r2SCAN molecular dynamics gives one impact of a neutral 5 eV Cl atom on free-standing single-layer graphene (θ = 0°, trajectory passing 1.10 Å from one outermost C and 1.11 Å from a second outermost C, substrate at 0 K) (remark: one trajectory, not a mean) a greatest depth of the Cl (below the host's highest atom, negative above it) of -1.50 Å, a closest approach of the projectile to any C atom of 2.02 Å and a greatest recoil energy of any of the slab's C atoms of 0.44 eV.